At the HSE06+BSE level, orthorhombic CaB4O7 (No. 63) (+2.4% biaxial strain parallel to (001)) shows an electron–hole binding energy of the lowest direct excitonic state of 0.974 eV and a n at 589 nm including e–h interaction of 1.781. At the PBEsol level, tetragonal CrPt2Ga (No. 123) shows a compression modulus of 204 GPa. According to r2SCAN, trigonal RuTi2O6 (No. 149) (+0.75% biaxial strain parallel to (0001)) has a (0001) out-of-plane strain of -0.857 %. At the HISS level, monoclinic CoPdFe6Pt2Ni6 (No. 8) shows a magnetic moment per atom of 1.7 μB per atom. At the PET-OMat-S (machine-learned potential) level, tetragonal Mo4TaN4 (No. 87) (remark: without LO-TO splitting) shows a highest Γ-point phonon frequency of 574 cm^-1. According to GW (G0W0@HSE06), triclinic Nb2O5 (No. 2) has a computed minimum direct band gap of 4.948 eV. Experimentally, Nb2O5 (orthorhombic, Pbam) has a band gap of 3.5 eV. According to HSE06, orthorhombic ordered InAs0.25Sb0.75 (No. 25) (remark: doubtful: it includes the strain energy of another functional's geometry) has an energy relative to the ordered I-42m structure of 2.695 meV atom⁻¹. At the PBEsol+DMFT level, hexagonal Mg3Y3RhAgCu (No. 174) shows a maximum long-time d-shell magnetic moment in the paramagnetic phase of 0.013 μ_B, a largest instantaneous d-shell magnetic moment of 1.141 μ_B and a mass enhancement factor of 1.005. At the MS1 level, tetragonal Fe5Ge (No. 123) shows a magnetic moment per atom of 2.0 μB per atom. According to PBEsol, RbMg3CdP3 (Pmm2) (on the lattice of CsMg3CdP3) has an electron band mass of 0.38 m0. At the PET-OMat-S (machine-learned potential) level, Cs2PdIClBr2 (Pm) (remark: without LO-TO splitting) shows a highest Γ-point phonon frequency of 280 cm^-1. At the SevenNet-l3i5 (machine-learned potential) level, hexagonal Li2NbVS4 (No. 187) shows an isotropic shear modulus μ (Hill approximation) of 41.87 GPa, a modulus of elasticity (Hill average) of 105.5 GPa, an elastic constant C11 of 160.2 GPa, an elastic constant C12 of 65.93 GPa, an elastic constant C13 of 30.10 GPa and an elastic constant C33 of 109.2 GPa. According to PBEsol, cubic PtIn4 (No. 229) has a computed VBM–CBM gap of 0.0 eV. According to MS-PBEl, orthorhombic Ti5W (No. 38) (remark: doubtful: it includes the strain energy of another functional's geometry) has a formation energy per atom of 0.1 eV per atom. At the HSE06 level, Sc2Rh4Zn2B (I4/mmm) shows a density of states within about 0.2 eV of the Fermi energy of 0.344 states/eV per atom. According to TASK, orthorhombic In5As3S3 (No. 25) (+2.4% biaxial strain parallel to (010)) has a computed VBM–CBM gap of 1.3 eV. At the PBEsol level, AgCuSe2 (P21/c) shows a computed VBM–CBM gap of 0.0 eV. At the HSE06+D3 level, tetragonal CSe2 (No. 136) (at a pressure of 1 GPa) shows a computed minimum direct band gap of 2.809 eV. According to r2SCAN, tetragonal Cs2InH5 (No. 123) has an elastic constant C13 of 10.13 GPa, an elastic constant C33 of 46.37 GPa, an elastic constant C44 of 15.28 GPa, a νH of 0.211, a longitudinal wave velocity of the polycrystalline aggregate of 2.988 km s⁻¹ and a shear sound speed (polycrystalline) of 1.808 km s⁻¹. At the PBEsol+SOC level, CaFe2Si2 (I4/mmm) (-2% uniaxial strain along [001]) shows a density of states within about 0.2 eV of the Fermi energy of 0.902 states/eV per atom, a largest on-site spin moment of 0.547 μ_B and a max. abs. orbital moment on a single atom of 0.015 μ_B. At the r2SCAN level, Al5PSb4 (R3m) (+1.5% biaxial strain in the (0001) plane, other dimensions held) shows a mh* (harmonic average over directions) of 0.219 m0, a total energy per atom referenced to zero strain of 5.500 meV atom⁻¹ and a mean biaxial stress (tension positive) of 2.057 GPa. At the PBEsol+SOC level, D019 Fe3Ga (No. 194) (-1.5% biaxial strain parallel to (0001)) shows a density of states within about 0.2 eV of the Fermi energy of 0.815 states/eV per atom, a largest on-site spin moment of 2.096 μ_B and a max. abs. orbital moment on a single atom of 0.049 μ_B. When unstrained Fe3Ga (Fm-3m) is measured, the ordered moment is 2.18 μB (for Fe, 298 K, site D). According to PBEsol, monoclinic Co2Ru4Ni6Cu3 (No. 12) (uniaxial strain ∥ [010]: -1.5%) has a cell volume per atom of 11 Å3/atom. At the HSE06 level, monoclinic AlBNP (No. 12) (keeping the GaBNP lattice) shows a computed minimum direct band gap of 2.817 eV and a mh* (harmonic average over directions) of 0.545 m0.